Computed values

compound	space group	system	method	remark	result
4H-silicon carbide	-	lanthanum dopant on a carbon site, 2b site, CN = 4 (Si), d_avg = 1.88 Å	DFT-HSE06	-	distance from the La atom to its nearest neighbour, Si (charge +1) 2.60 Å; displacement of the La atom from the lattice site (charge +1) 0.69 Å; distance from the La atom to its nearest neighbour, Si (charge 0) 2.60 Å; displacement of the La atom from the lattice site (charge 0) 0.71 Å; distance from the La atom to its nearest neighbour, Si (charge -1) 2.63 Å; displacement of the La atom from the lattice site (charge -1) 0.69 Å
bare Rh(111)	-	O atom (in C8H10O2Ru; bonded to C; one of 2 alike) of the adsorbed product of the step Ru(dmbd)(CO)3 → Ru(dmbd)(CO)2* + CO* (dmbd = 2,3-dimethylbutadiene), coverage 1.01 per nm²	r²SCAN ΔSCF on r²SCAN+rVV10 geometries	not checked against measurements; the product may have lower forms	core-level O 1s binding-energy shift (relative to O bonded to C in gaseous Ru(dmbd)(CO)3, after adding the adsorbate-free surface's work function) -3.09 eV; initial-state part of the O 1s shift (relative to O bonded to C in gaseous Ru(dmbd)(CO)3, after adding the adsorbate-free surface's work function) -0.52 eV; final-state (screening) part of the O 1s shift (relative to O bonded to C in gaseous Ru(dmbd)(CO)3, after adding the adsorbate-free surface's work function) -2.57 eV
In3AlAs4	P-43m	interstitial Cu, an ordered alloy, with the pure elements as reservoirs	rev-vdW-DF2 with HSE06 band edges	a lower state may be missing; not checked against measurements	formation energy with Fermi level in mid gap 0.94 eV; most stable charge with Fermi level in mid gap 1 e
Cu substituting for Al at the Σ5 (310)[001] symmetric tilt grain boundary in L1_2-Al₃Sc	-	1.06 nm² per solute atom	RPBE	not checked against measurements	segregation energy from a substitutional site in bulk Al3Sc (negative if bound) (most stable site) -0.56 eV
α-cristobalite SiO₂ (101) with silanol number α_OH = 4.9 nm⁻² (single silanols)	-	C atom (bonded to H, O and 2 C; one of 4 alike) of intact adsorbed Hf(OiPr)4, coverage 0.61 × 10¹⁴ cm⁻²	PBEsol ΔSCF on r²SCAN+rVV10 geometries	its lab check passed, but had no case like this; at best metastable, as a reacted form is lower	core-level C 1s binding energy (from the vacuum level of the adsorbate-free surface, calibrated to one measured line) 291.64 eV
cubic iridium (Ir)	Fm-3m	substitutional palladium impurity	DFT-r2SCAN	-	relaxation volume (216-site supercell) 0.5 Å³; distance from the defect atom to the nearest Ir atom 2.74 Å; Bader charge of the Pd defect atom 0.05 e
amorphous 2:1:3 indium-gallium-zinc oxide	-	O atom (neighbours Zn at 1.89 Å (which has 5 O), Ga at 1.92 Å (4 O), Zn at 1.97 Å (4 O), In at 2.45 Å (6 O); 3.93 Å from the defect) at an O vacancy (charge +2; the missing O was bonded to 2 In, 1 Ga and 1 Zn; nearest metals In at 2.2 Å, Ga at 2.3 Å, In at 2.3 Å, Zn at 2.9 Å and Zn at 3.4 Å)	HSE06 ΔSCF on r²SCAN geometries	not checked against measurements; a learned potential made the glass; includes a lasting rearrangement of the glass; without the cell's charged background, about 0.2 eV higher per unit of positive charge	core-level O 1s binding-energy shift (relative to its element's mean in the defect-free film) 0.21 eV
a (111) superlattice of perovskite SrTiO3 and SrSnO3	-	3 and 1 cation planes in turn, stress-free, space group C2/m, pseudocubic axes a ≤ b ≤ c	r²SCAN+rVV10	not checked against measurements	lattice constant a 3.920 Å; lattice constant b 3.938 Å; lattice constant c 3.938 Å; volume per formula unit 60.78 Å³; mean bond angle at the anions that join octahedra 168.6 degrees; largest deviation of a cell angle from 90° 0.3 degrees
gaseous RuO3(OSi(OSiH3)3)(NH2)	-	-	ωB97X-D3(BJ)	a species has a lower, rearranged form	dipole moment 2.51 D
gaseous SnHI3⁻	-	doublet, anion of: hydridotriiodotin	ωB97X-D3(BJ)	-	Hirshfeld charge on the Sn atom 0.16 e; Hirshfeld charge on the H atom -0.12 e; Hirshfeld charge on each I atom -0.35 e; Hirshfeld spin population on the Sn atom 0.33; Hirshfeld spin population on the H atom 0.04; Hirshfeld spin population on each I atom 0.21
the gas-phase dissociative electron attachment e⁻ + Zn(OH)(Me-amd) → Zn(Me-amd)⁻ (rearranged) + OH	-	Me-amd: N,N'-dimethylacetamidinato	ωB97M-V//ωB97X-D3(BJ)	not checked against measurements	thermochemical threshold energy at 0 K 2.89 eV
Au cluster with 2 atoms on Al(111)	-	before reaction with the surface	r²SCAN+rVV10	this method missed its lab check	energy of the heaped or upright form less the flat-lying form 1.64 eV
wurtzite AlN with Be on 4.17% of the cation sites and Zr on 4.17% of the cation sites	-	stress-free, one quasi-random Al44Be2Zr2N48 cell	DFT (LDA)	the same calculation in r2SCAN+rVV10 missed its lab check	optical permittivity perpendicular to c 4.67; optical permittivity along c 4.92
Ti(CH3CH(CH3)OH)(CH3CH(CH3)O)3N adsorbed on N/Ti-terminated TiN(100)	-	-	optB88-vdW//rev-vdW-DF2	the same calculation in rev-vdW-DF2 missed its lab check	formation energy (against Ti(s), CH4(g), H2O(g), NH3(g) and H2(g)) 0.48 eV
pseudomorphic Pt/c-TaN(100) with a clean substrate surface	-	-	DFT-PBEsol	the same calculation in r2SCAN+rVV10 missed its lab check on wetting; depends on the slab's thickness, as the crystal is unstable; includes a change of the substrate itself; a soft, vacancy-free slab, unlike the real crystal; the slab's layers can slide, which moves energies by 0.2 eV	energy per atom to add monolayer 1 from the unstrained bulk metal (negative if it wets) 0.32 eV; energy per atom to add monolayer 2 from the unstrained bulk metal 0.73 eV; change in surface energy from the first monolayer, against the bulk metal 0.53 J/m²
H₂O* + Cl* → HCl* + OH* on the Si-terminated PtSi(011) surface (b < a < c)	-	-	r²SCAN+rVV10//rev-vdW-DF2	the same calculation in rev-vdW-DF2 missed its lab check; a lower minimum lies just before the saddle; the top lies below the separated reactants or products	activation barrier from the separately adsorbed reactants 0.40 eV
amorphous In-Ga-Zn oxide (In:Ga:Zn = 1:3:2)	-	O atom (bonded to 2 Ga and 1 Zn; 2.86 Å from the defect) at interstitial H (charge -1; as a hydroxyl; nearest metals Ga at 2.3 Å, Zn at 2.5 Å, Ga at 2.8 Å, Zn at 2.8 Å and Ga at 2.9 Å)	HSE06 on r²SCAN geometries	such values missed their lab check; a learned potential made the glass; metals trap two of the electrons, and in HSE06 such forms are almost never as stable as charge +1	quadrupole coupling C_Q of ¹⁷O 5.22 MHz
hexagonal Al₅W	P6₃22	native tungsten interstitial	r²SCAN + defect scattering theory	not checked against measurements; only the initial slope, as a whole at.% may add far less; a host atom left its site as it relaxed; may depend on the cell's size	residual resistivity in the dilute limit (averaged over directions) 67.2 μΩ cm per at.%; residual resistivity in the dilute limit (along a) 60.2 μΩ cm per at.%; residual resistivity in the dilute limit (along c) 81.1 μΩ cm per at.%
amorphous InGaZnO₄ generated with a cooling rate of 270 K/ps	-	O atom (bonded to 1 In and 2 Ga; 2.91 Å from the defect) at an O vacancy holding two H (charge +2; as one H on metal and a hydroxyl; the missing O was bonded to 2 In and 2 Ga; nearest metals Ga at 1.8 Å, In at 2.0 Å, Ga at 2.4 Å, In at 2.6 Å and In at 3.7 Å)	DFT-r2SCAN	such values missed their lab check; a learned potential made the glass	quadrupole coupling C_Q of ¹⁷O 5.09 MHz; field-gradient asymmetry η 0.39
clean tungsten (110) surface	-	ordered monolayer of the amine C4H11N (R-NH2 → RNH2*, R = butyl), coverage 4.72 molecules nm⁻², 1 per surface cell	rev-vdW-DF2	not checked against measurements	reaction energy per molecule (from the uncoated surface and the gas, negative if favourable) -1.36 eV; reaction energy per area (from the uncoated surface and the gas, negative if favourable) -6.4 eV/nm²; work function of the uncoated surface 5.09 eV
reaction NiCl2(g) + H2(g) → Ni(s) + 2 HCl(g)	-	-	optB88-vdW//rev-vdW-DF2	this method missed its lab check, putting depositions too far uphill	electronic reaction energy -1.27 eV; reaction free energy with each gas at 1 bar (200 °C) -1.13 eV; reaction free energy with each gas at 1 bar (300 °C) -1.11 eV; reaction free energy with each gas at 1 bar (400 °C) -1.08 eV
B-tantala	-	rhenium dopant on a tantalum site	DFT-r2SCAN	the spin is unsure	unpaired electrons (charge +2) 0.0; unpaired electrons (charge +1) 1; unpaired electrons (charge 0) 2; unpaired electrons (charge -1) 3; unpaired electrons (charge -2) 2; unpaired electrons (charge -3) 1
a-Al₂O₃ with an OH site density of 7.2 sites/nm²	-	reaction O-H* + GeH4 → O-GeH3* + H2, surface cell area 1.11 nm², p = 10 Pa	transition-state theory on r²SCAN+rVV10	this method missed its lab check on sticking probabilities; a higher saddle may lie on the way; a lower path may exist; includes a surface proton's move; one patch of a glass that a learned potential made; other bonds change too; the slab has a lower form	log10 of the net rate per site in s⁻¹, ignoring competing reactions (150 °C) -14.2; log10 of the net rate per site in s⁻¹, ignoring competing reactions (250 °C) -11.4; log10 of the net rate per site in s⁻¹, ignoring competing reactions (350 °C) -9.4; log10 of the net rate per site in s⁻¹, ignoring competing reactions (450 °C) -8.0
pristine Cu(111)	-	reaction Hf(NMe2)4 → C8H23HfN4* + H* (by C-H scission; Hf(NMe2)4 = tetrakis(dimethylamido)hafnium) at a full inhibitor layer of thiophene (bound by thiophene → C4H3S* + ½ H2; 4.7 per nm²), surface cell area 1.48 nm², p = 10 Pa	transition-state theory on optB88-vdW//r²SCAN+rVV10	not checked against measurements; an unconfirmed saddle; the inhibitors move aside, over an unknown barrier; with estimated vibrations	Arrhenius activation energy of the reaction from the adsorbed state (250 °C) 1.92 eV; log10 of the rate constant of the reaction from the adsorbed state in s⁻¹ (250 °C) -8.6; log10 of the reaction probability per collision (250 °C) -21.8